monoclinic Cs2NaYBr6 (P21/c, #14) was studied in DFT-r2SCAN, where its E_form equals -2.1 eV atom⁻¹.